We ran DFT (PBE) on the (001) surface of InGaAlN3 (P21) (9.8 Å film) and found that its E_vac − E_CBM is 4.30 eV. When the (0001) surface of Rh3Si2 (P-3m1) (20.2 Å film) is calculated with DFT (PBEsol), the density of states N(E) averaged over approximately E_F ± 0.2 eV is 0.406 states/eV per atom. We ran DFT (r2SCAN) on the In_Si defect (site 3 of 8) in SnGeSi4 (Cm) (on 1 of 24 sublattice sites) (remark: doubtful) and found that its density of states N(E) averaged over approximately E_F ± 0.4 eV is 0.099 states/eV per atom. When In2AlYN4 (R-3m) is calculated with DFT (PBEsol), the a is 3.252 Å, the c lattice constant is 31.33 Å, the D_calc is 6.972 g/cc, the average nearest-neighbor distance ⟨d_NN⟩ is 2.260 Å, the average distance from In to its 6 nearest neighbors is 2.328 Å and the average distance from Al to its 6 nearest neighbors is 2.166 Å.